DFT results

TaS2 in R-3m, at 0.5 GPa by r2SCAN+D3(BJ) => change in cell volume -1.172 %
ordered Ta₀.₈Nb₀.₂C in I4/m by DFT (PBEsol) => ΔH_f -0.68 eV per atom
Ni₈Pt in I4/mmm, spin-restricted by r2SCAN meta-GGA => volume per atom 11.0 Å3/atom
As₂Ga₃In₃N₃P in P1, at a pressure of 3 GPa by DFT (PBEsol) => N(E) within ~0.4 eV of E_F 0.185 states/eV per atom
Co₂MgSi in Fm3̄m by HSEsol => calculated band-gap energy 0.00 eV
InPd₅Zr in P4/mmm by SG4 => ΔH_f -0.62 eV per atom
Al₆Eu₂Ge₆La in P3̄1m by MS-PBEl (remark: doubtful: it includes the strain energy of another functional's geometry) => ΔH_f -0.47 eV per atom
Co₃Ni in I4/mmm, at a pressure of 2 GPa by EAM (force field) => volume per atom 11.0 Å3/atom
Mg₂O₃Pd in Immm, +4.5% shear deformation between [100] and [010] by vdW-DF => N(E) within ~0.2 eV of E_F 0.691 states/eV per atom, E_strained − E_unstrained 5.404 meV atom⁻¹, shear stress 3.561 GPa
Ga₃N₂Sb in R32 by r2SCAN+rVV10 => volume per atom 22.7 Å3/atom
Ag₂GeO₄Pb in I222, at a pressure of 16 GPa by HSE06 hybrid DFT (remark: doubtful) => calculated band-gap energy 2.03 eV
Ag₃Au₂Y₃ in P6̄2m, +1% uniaxial strain parallel to [112̄0] by r2SCAN meta-GGA => average Poisson strain -0.339 %